{"formula": "amorphous Al66Si20Zr14 oxide", "xc": "r2SCAN with HSE06's shift", "remark": "a learned potential made the glass", "computed optical band gap (Tauc) [eV]": 5.720, "real part of the refractive index at 633 nm": 1.726}
{"formula": "amorphous Hf67Ta26Y7 oxide", "xc": "r2SCAN with HSE06's shift", "remark": "a learned potential made the glass", "computed optical band gap (Tauc) [eV]": 5.011, "real part of the refractive index at 633 nm": 2.099}